Calculated properties

formula, case, method, remark, result
amorphous 3:2:1 indium-gallium-zinc oxide, "O atom (bonded to 3 In and 1 Ga; 3.57 Å from the defect) at interstitial H (charge +1; as a hydroxyl; nearest metals Zn at 2.3 Å, Ga at 2.4 Å, In at 2.6 Å, Ga at 3.0 Å and In at 3.0 Å)", LAK on r2SCAN geometries, such values missed their lab check; a learned potential made the glass, ¹⁷O QCC (C_Q) 1.74 MHz
amorphous 3:1:2 indium-gallium-zinc oxide, "In atom (with a share of the trapped electrons; neighbours O at 2.23, 2.25, 2.28 and 2.30 Å; nearest metal Zn at 3.10 Å; 1.66 Å from the defect) at an O vacancy with one H 3.3 Å away (charge -1; as H on metal; the missing O was bonded to 3 In and 1 Zn; the metals nearest to the vacant site are In at 1.7 Å, In at 2.1 Å, In at 2.5 Å, In at 2.7 Å and Zn at 3.7 Å)", HSE06 on r2SCAN geometries, "such values missed their lab check, which had only other elements; a learned potential made the glass; it may ionize in a larger cell; metals trap two of the electrons, and in HSE06 such forms are almost never as stable as charge +1; the sign means little, as η is near 1", ¹¹⁵In quadrupolar coupling constant C_Q 88 MHz; quadrupolar asymmetry parameter η_Q 0.73
freestanding HfO2 thin film with (111) orientation and 5 cation layers derived from the R3 bulk structure, "indexed on a 5.1 × 5.1 × 5.1 Å cell, with 2 × (O replaced by NH) on each face per 44 Å² cell, faces named by its polarization as cut", r2SCAN+rVV10, "not checked against measurements; the film left that phase as it relaxed, and what it became depends on the search", "effective co-ordination number of cation layer 1, counting inwards from the face with positive bound polarisation charge 6.4; effective co-ordination number of cation layer 2, counting inwards from the face with positive bound polarisation charge 7.2; effective co-ordination number of cation layer 3, counting inwards from the face with positive bound polarisation charge 7.0; effective co-ordination number of cation layer 4, counting inwards from the face with positive bound polarisation charge 7.2; effective co-ordination number of cation layer 5, counting inwards from the face with positive bound polarisation charge 6.4"
O atom in an interstitial position near the boundary between orthorhombic Hf0.5Zr0.5O2(100) and amorphous SiO2, "1.3 Å into amorphous SiO2 from interface 1, bonded to 1 O + 1 Si at charge 0 and to 1 Hf + 1 Si at charge -2", TASK, one site in one model; shallow levels aren't counted, preferred charge state with E_F at the top of the valence band of orthorhombic Hf0.5Zr0.5O2 0.00 e; equilibrium defect charge state for E_F at the orthorhombic Hf0.5Zr0.5O2 CBM -2 e
monolayer of SnSe2 atop a polar In2Te3 monolayer isostructural with α-In2Se3, "2×2 top layer, 30° interlayer rotation, √3×√3 polar bottom layer strained to fit, its intrinsic dipole pointing to SnSe2 above its fourfold side", HSE06 on r2SCAN+rVV10 geometries, "not checked against measurements; rough, as the gap is nearly or fully closed", computed band gap 0.05 eV
amorphous HfO2 film on amorphous SiO2, O atom (bonded to 1 Si at 1.61 Å and 2 Hf at 2.16 to 2.22 Å; 3.9 Å from the defect's centre; 1.0 Å into the amorphous HfO2 from the interface) at an O vacancy with added H (charge -1; 1.5 Å into the amorphous HfO2 from the interface) in a stack, HSE06 ΔSCF, atoms' shifts narrowly missed their lab check; one small model of the interface, O 1s core-level shift relative to the same atom in the defect-free structure -0.21 eV
"surface reaction SiBrCl3* → SiCl3* + Br* over ZrSi2(021), Si-terminated, axes c < a < b", -, harmonic transition-state theory on optB88-vdW//rev-vdW-DF2, the same calculation in rev-vdW-DF2 missed its lab check on barriers; DFT didn't follow the whole path, log10 of the forward rate constant in s⁻¹ at 200 °C 9.7; log10 of the forward rate constant in s⁻¹ at 300 °C 10.2; log10 of the forward rate constant in s⁻¹ at 400 °C 10.5; base-10 logarithm of the per-site reverse rate constant in s⁻¹ at 300 °C and unit coverages -5.1; log10 of the probability of reaction per surface impingement from the gas at 300 °C -2.3
(111) face of bare iridium, "ordered monolayer of the amine C4H11N (R-NH2 → RNH2*, R = butyl), packing density 5.24 molecules/nm², 1 per supercell", rev-vdW-DF2, not checked against measurements, work function of the unfunctionalized surface 5.79 eV
the aqueous cleavage of the Si-H bond of Si(SiH3)3-H (a cluster model of silicon) by HF, "2 further explicit waters, etchant at 1 mol/L, associative path", LC-ωPBE-D3(BJ)/SMD//B3LYP-D4, this method missed its lab check; the change with temperature is unreliable, common logarithm of the transition-state theory (TST) rate per bond per second in 1 molar etchant at 80 °C -9.4
substitutional Cl on the O site in amorphous In-Ga-O (In:Ga = 3:1), "on a fourfold O site with Ga (1.89, 1.98 Å) and In (2.15, 2.45 Å) neighbors in the pristine host, Fermi energy at the conduction band edge, with respect to ½Cl2 and ½O2", HISS, a learned potential made the glass; not checked against measurements; one site in one model; includes a lasting rearrangement of the glass, formation energy in charge state +1 2.32 eV
Ge(111) with a monolayer of H (one on each outermost Ge atom), "etch step (*Ge)GeH2Cl + H2O(g) → *GeH + GeH2Cl(OH)(g) (H2O breaking the last Ge-Ge back bond), lateral cell size: 1.25 nm²", HSE06-D3(BJ)//r2SCAN+rVV10 with a ωB97M-V cluster correction, not checked against measurements, reactant adsorption energy (negative if bound) -0.21 eV; net energy change from isolated reactants to isolated products 0.48 eV; ΔE_rxn from isolated reactants to adsorbed products (before desorption) 0.22 eV; desorption energy E_des of the volatile product 0.26 eV
C-doped BaTiO3 perovskite (1 C replacing Ti per 8 f.u.), "R3m, cell relaxed at zero pressure, pseudocubic frame with a ≤ b ≤ c", PBEsol, not checked against measurements; functionals give different forms of the perovskite cell, length of lattice vector a 4.005 Å; lattice parameter b 4.005 Å; lattice parameter c 4.005 Å; volume per f.u. 64.23 Å³; average cation–anion–cation bond angle between linked octahedra 167.5 °; maximum deviation of the cell angles from 90° 0.7 °
gaseous AlFCl2, name: dichlorofluoroaluminium, binary-encounter-Bethe (BEB) theory on G0W0 levels//ωB97X-D3(BJ), not checked against measurements, peak position of the electron-impact ionization cross section 76 eV
product complex of the gas-phase ligand exchange Cu(P(CH3)3)(acac) + Al(CH3)3 → Cu(P(CH3)3)(CH3) + Al(acac)(CH3)2, singlet; acac: acetylacetonate, PBE0-D3(BJ)//ωB97X-D3(BJ), not checked against measurements, relative enthalpy at 298 K (vs. separated reactants) -144.8 kJ mol⁻¹
bare α-Al2O3(0001), "etch step SF6(g) → 3 F (each on 1 Al) + SF3 (near the surface, with no covalent bond to it), where the SF3 is held as a cation (SF6 breaking its S-F bond), 1.37 nm² cell", rev-vdW-DF2//r2SCAN+rVV10, not checked against measurements; a spin crossing wasn't calculated; the saddle may be that of another motion, "E_a from the adsorbed state 0.45 eV; transition-state energy relative to the separated reactants 0.13 eV; reverse barrier 3.32 eV; E_a,overall (largest rise from any state to a later one) 0.45 eV"
"Be-substituted 3C-SiC (F-43m, 1.56% of the Si sublattice, dopant concentration 7.6×10²⁰ cm⁻³)", "periodic array of neutral dopants, at the undoped r2SCAN lattice, a competing form, site symmetry -43m", r2SCAN, not checked against measurements, energy with respect to the energetically favoured geometry of site symmetry 3m 0.04 eV; mean nearest-neighbour distance of beryllium 1.915 Å; off-site displacement of the beryllium atom 0.00 Å; magnetic moment per impurity atom 1.6 Bohr magnetons
normal Si-O bond in the near-interface region of the SiO2/Si(001) stack, "0.5 Å into the Si from interface 1, total charge 0, reaction: Si-O + H2 → Si-H + H-O", r2SCAN + transition-state theory with a kT/h prefactor, one path at one site in one model; not checked against measurements, log10(k_f/s⁻¹) with zero-point energy correction at 125 °C -13.7; log10(k_f/s⁻¹) with zero-point energy correction at 400 °C -2.6; log10 of the ZPE-corrected reverse rate constant in s⁻¹ at 125 °C 0.9; log10 of the ZPE-corrected reverse rate constant in s⁻¹ at 400 °C 6.1
In-vacancy defect near the interface of pseudomorphically strained In0.5Ga0.5As on InP(001), "8.1-Å depth into In0.5Ga0.5As relative to interface 1, bonded to 4 As atoms", HSE06, one site in one model; the defect moves or rebonds away from this site; not converged with the cell's size; this method missed its lab check, "E_t − E_v (+1/-2), InP 0.94 eV; (+1/-2) charge transition level below the CBM of InP 0.38 eV"
adsorbed NO on Rh(100), -, detailed balance with unit sticking on r2SCAN+rVV10//rev-vdW-DF2, the same calculation in rev-vdW-DF2 missed its lab check on binding energies, log10 k_des (s⁻¹) at 200 °C -13.0; log10 k_des (s⁻¹) at 300 °C -7.9; log10 k_des (s⁻¹) at 400 °C -4.3
polar orthorhombic (Pca21) HfO2 with Sr on 6.25% of the cation sites and W on 6.25% of the cation sites, "stress-free, one Hf28Sr2W2O64 SQS, monodomain, 1 = long axis, 3 = polarization direction with fluorite as the nonpolar reference", PBEsol, not checked against measurements, "piezoelectric tensor component d33 -2.4 pm/V; piezoelectric tensor component d31 -4.7 pm/V; piezoelectric tensor component d32 -1.5 pm/V; piezoelectric tensor component d15 -3.1 pm/V; piezoelectric tensor component d24 8.5 pm/V; d33,f of a substrate-clamped film along the c axis -4.30 pm/V"
3.1 HF nm⁻² adsorbed on fluorinated anatase TiO2(001) bearing 4.7 terminal F nm⁻², in-plane supercell area: 1.28 nm2, HSE06//r2SCAN+rVV10, "a rebuilt layer, which a real surface needn't reach", "change in vacuum level on surface modification, aligned to the potential in the slab interior -0.65 eV"
H diffusion along the coincidence interface of Ru(0001) with β-Si3N4(0001), "matched at 25:3 surface cells, rotated by 30°, Si3N4 strained by 2.6% and 2.6%", RPBE, the same calculation in r2SCAN missed its lab check; an idealized interface, "relative energy of substitutional H, referenced to the most stable H state there 1.26 eV; interstitial H energy relative to the most stable H site there 0.00 eV"
a-GaZnO (Ga:Zn = 1:1), "O atom (neighbours Ga at 1.89 Å (which has 3 O), Ga at 1.90 Å (4 O), Zn at 1.95 Å (4 O); 3.06 Å from the defect) at an O vacancy with one H 3.2 Å away (charge 0; as H on metal; the missing O was bonded to 2 Ga and 1 Zn; the metals nearest to the vacant site are Ga at 1.6 Å, Zn at 1.7 Å, Zn at 2.6 Å, Ga at 3.1 Å and Ga at 3.2 Å)", LAK on r2SCAN geometries, not checked against measurements; a learned potential made the glass; this form is never the stable one in HSE06, A_iso(¹⁷O) -40.6 MHz; ¹⁷O hyperfine coupling A_xx (smallest-magnitude principal value) -30.5 MHz; ¹⁷O hyperfine tensor eigenvalue of second-largest magnitude -30.7 MHz; ¹⁷O hyperfine tensor eigenvalue of greatest magnitude -60.6 MHz
amorphous 2:3:1 indium-gallium-zinc oxide, "O atom (bonded to 3 Ga; to 1 In and 3 Ga without the defect; 3.11 Å from the defect) at an O vacancy holding one H (charge -1; as H on metal; the missing O was bonded to 2 In, 1 Ga and 1 Zn; nearest metals In at 1.7 Å, Zn at 2.2 Å, Ga at 2.3 Å, In at 3.1 Å and Ga at 3.4 Å)", r2SCAN, "not checked against measurements; a learned potential made the glass; it may ionize in a larger cell; metals trap two of the electrons, and in HSE06 such forms are almost never as stable as charge +1; without the cell's charged background, about 0.2 eV higher per unit of positive charge; with the core hole its sign may differ", O 1s BE shift (initial state only) vs. mean O BE of the defect-free film 0.71 eV; initial-state ΔBE(O 1s) vs. the same atom without the defect -0.09 eV
GaN, "sulfur dopant on a nitrogen site next to a manganese dopant on a gallium site, charge +1, spin 2, about Cs symmetry, nucleus: Ga with 4 N at 1.93 to 1.96 Å, 3.28 Å from the atom with the most spin, mean of 2 alike", HSE06, the isotropic part lacks core polarization, Fermi contact term for ⁶⁹Ga 17.1 MHz; dipolar hyperfine coupling T(⁶⁹Ga) (A∥ = A_iso + 2T) 1.11 MHz
Mo(cyclo[CCHCHCHCH]) adsorbed on Mo/Si-terminated tetragonal MoSi2(110), -, r2SCAN+rVV10//rev-vdW-DF2, the same calculation in rev-vdW-DF2 missed its lab check, "formation energy relative to Mo(s), CH4(g) and H2(g) 6.29 eV"
MgO, "iron at an interstitial site, at the lowest point of the migration energy curve", PBEsol, a rival form or path lies close; not checked against measurements, "relaxation volume in charge state +2 with the Fermi level at the valence band maximum 25.6 Å³; charge-state +2 relaxation volume, Fermi level pinned to the conduction band edge 45.1 Å³"
H2 on Si-terminated MnP-type RhSi(011) (cell axes b < a < c) pre-covered with 8.8 Cl/nm², periodic surface cell of 1.58 square nanometres, RPBE//rev-vdW-DF2, the same calculation in rev-vdW-DF2 missed its lab check on clean surfaces; it binds differently on the clean surface, change in adsorption energy relative to the clean surface (positive = weaker binding) 0.18 eV
Mo(110)-(2×1)-O with O in threefold hollows at half-monolayer coverage, "band of the symmetric Mo-N stretch of NH bonded to two Mo and N (mixed with the skeletal bend at NH bonded to two Mo and N; one mode per cell) at the reacting site after the step N2H4 → NHNH2* + H* (N2H4 dissociates at a bond to H), slab model with a cell area of 1.1 nm²", rev-vdW-DF2, such values missed their lab check in r2SCAN+rVV10; the product may have lower forms, harmonic vibrational frequency 522 1/cm
polar orthorhombic (Pca21) HfO2 with Sr on 3.12% of the cation sites and Mo on 3.12% of the cation sites, "stress-free, one Hf30SrMoO64 SQS, monodomain, 1 = long axis, 3 = polarization direction with fluorite as the nonpolar reference", PBEsol, not checked against measurements, stiffness matrix element C11 341 GPa; stiffness matrix element C22 376 GPa; stiffness matrix element C33 363 GPa; stiffness matrix element C23 126 GPa; stiffness matrix element C13 104 GPa; stiffness matrix element C12 134 GPa
InP, "missing phosphorus atom next to a silicon dopant on an indium site, charge +1, spin 1/2, about Cs symmetry, nucleus: P with 4 In at 2.54 to 2.59 Å, 6.62 Å from the atom with the most spin, mean of 2 alike", r2SCAN on HSE06 geometries, the isotropic part lacks core polarization, isotropic hfcc a(³¹P) 52.6 MHz; ³¹P dipolar HFC A_dip (A∥ = A_iso + 2A_dip) 5.63 MHz
AlN, "iridium dopant on an aluminum site, defect charge -1, spin moment 3 μ_B, concentration 1·10²⁰ cm⁻³, neglecting scattering by free electrons and holes", PBEsol (partly with r2SCAN force constants) + T-matrix and Boltzmann transport, the same calculation in r2SCAN missed its lab check on dopants that give free carriers; the defect's scattering is probably a little low; leaves out scattering by the defect's spin or reorientation, phonon thermal conductivity normal to the c-axis at 300 K 98.2 W m⁻¹ K⁻¹; κ_L ∥ c at 300 K 109 W m⁻¹ K⁻¹